Calculated properties

We ran HSE06 on HfNbS2Te2 (space group P3m1, trigonal) and found that its computed band gap is 0.0 eV.
When Y2RuZnC (space group P4/mmm, tetragonal) is calculated with HISS, the computed band gap is 0.0 eV.
When TaRhCuPt3 (space group R3m, rhombohedral) is calculated with HSE06, the volume is 15 Å³ per atom.
When TaNbAs4 (space group P2/c) (2 + 2 superlattice) is calculated with r²SCAN, the mean distance from Nb to its 11 nearest neighbours is 2.865 Å and the mean distance from Ta to its 11 nearest neighbours is 2.864 Å.
We ran PBEsol on TiPd2Al (space group P63/mmc, hexagonal) and found that its formation energy is -0.7 eV per atom.
When Ag2CuNi (space group Cmm2, orthorhombic) (superlattice with 2/2 periodicity) is calculated with WC, the density of states within about 0.4 eV of the Fermi level is 0.697 states/eV per atom.
When HfNi4Ag (space group F-43m) is calculated with PBEsol, the formation energy is -0.4 eV per atom.
When BaSrAg4Al2 (space group C2/m) (2 + 2 superlattice) is calculated with PET-OMat-S (machine-learned potential), the formation energy is -0.2 eV per atom.
We ran HSE06 on Hf2Ru2SiGe (space group P-6m2, hexagonal) (superlattice with 1/1 periodicity) and found that its computed band gap is 0.0 eV.
We ran HSE06+BSE on Al2NbVO8 (space group Pmma) (2 + 2 superlattice) and found that its binding energy of the lowest direct exciton is 1.550 eV, its energy of the lowest bright exciton is 3.422 eV and its refractive index at 589 nm with excitons is 2.105.
When TiGaRuIr (space group R-3m) (4 + 4 superlattice) is calculated with r²SCAN, the density is 12.09 g/cm³, the mean distance to the nearest neighbour is 2.587 Å, the lattice constant a is 4.308 Å, the lattice constant c is 42.15 Å, the mean distance from Ga to its 8 nearest neighbours is 2.635 Å and the mean distance from Ti to its 8 nearest neighbours is 2.639 Å.
When ordered GaSe0.5S0.5 (space group P63mc, hexagonal) is calculated with MN12-SX, the computed band gap is 2.1 eV.